First-principles data

r2SCAN+rVV10 gives the (102) surface of LaAsTe (Pnma) (remark: may be polar) a surface energy of 0.86 J/m2. r2SCAN predicts that the Cd3SiO5(100) surface (P4_2/mcm, #132) has a surface energy of 0.89 J/m2. r2SCAN gives the (112) surface of LiCa7Cu8O16 (Cm) a surface energy of 1.08 J/m2. r2SCAN gives the AgBiCu15Ga8Al7Te32(201) surface (P-4, #81) a surface energy of 0.39 J/m2. r2SCAN gives the spinel Li2ZnMn3O8(110) surface (remark: may be polar) a surface energy of 1.50 J/m2. r2SCAN gives the (11-21) surface of Ba5SrMg2Si4O16 (P3m1) (remark: perhaps lowered by a distortion) a surface energy of 1.15 J/m2. r2SCAN predicts that the Sc5Zr2Ta3Os10(21-1) surface (C2/m, #12) has a surface energy of 2.97 J/m2. r2SCAN+rVV10 predicts that the (01-1) surface of MoCd8As15 (P1) (remark: perhaps lowered by a distortion) has a surface energy of 0.65 J/m2. r2SCAN gives the (110) surface of Y2AgGa (Fm-3m) a surface energy of 1.14 J/m2. r2SCAN gives the (310) surface of V (Im-3m) a surface energy of 2.67 J/m2. Experiment gives V (bcc, Im-3m) a mean surface energy of 2.5 J/m². r2SCAN+rVV10 predicts that the CsRbPtGe2(011) surface (P-1, #2) has a surface energy of 0.43 J/m2. r2SCAN+rVV10 predicts that the Cs2UO4(021) surface (Pbam, #55) has a surface energy of 0.55 J/m2. r2SCAN predicts that the Mg5TeSe3S(3-10) surface (P1, #1) has a surface energy of 0.52 J/m2. r2SCAN predicts that the ErCo3Si2(101) surface (Imma, #74) (alternate slab termination, spin-restricted) has a surface energy of 2.27 J/m2. r2SCAN gives the (110) surface of NbPd2 (I4/mmm) a surface energy of 1.85 J/m2. r2SCAN gives the vaterite-type LuBO3(31-1) surface (C2/c, #15) a surface energy of 0.98 J/m2. r2SCAN predicts that the NaBaScWO6(110) surface (F-43m, #216) has a surface energy of 1.28 J/m2. r2SCAN gives the Pd3Bi4(20-1) surface (C2/m, #12) a surface energy of 0.55 J/m2. r2SCAN predicts that the Co3NiPd2(11-2) surface (Pm, #6) has a surface energy of 1.99 J/m2. r2SCAN gives the NiGa16TiSn6O40(101) surface (P1, #1) (spin-unpolarized) (remark: may be polar) a surface energy of 1.22 J/m2. r2SCAN predicts that the Bi2W2O9(100) surface (Cmc2_1, #36) has a surface energy of 0.86 J/m2. r2SCAN gives the Ni4B3(100) surface (P2_1/c, #14) (spin-unpolarized) a surface energy of 2.10 J/m2. r2SCAN+rVV10 predicts that the CsIn2SbSe2(112) surface (P-4m2, #115) has a surface energy of 0.43 J/m2. PBEsol predicts that the LaNi2In2(310) surface (C2/m, #12) (spin-unpolarized) has a surface energy of 0.99 J/m2. r2SCAN gives the GaTh2Hf3N3(131) surface (Cmcm, #63) a surface energy of 1.62 J/m2. r2SCAN gives the (100) surface of MgTa2O6 (Pbcn) a surface energy of 0.98 J/m2. r2SCAN+U gives the (101) surface of Ni7Ga2O10 (P1) (remark: may be polar) a surface energy of 1.49 J/m2. r2SCAN gives the Mg2TaB4(0001) surface (R-3m, #166) a surface energy of 0.99 J/m2. PBEsol predicts that the (001) surface of Pt4Ge2SiB (P21) has a surface energy of 1.21 J/m2. r2SCAN predicts that the (011) surface of Y3Sc7O14 (Amm2) has a surface energy of 1.53 J/m2. r2SCAN predicts that the AgScBr4(111) surface (Cmmm, #65) has a surface energy of 0.17 J/m2. r2SCAN+U gives the Cu3Ge2Ta2O12(110) surface (Pn-3, #201) (remark: may be polar) a surface energy of 1.51 J/m2.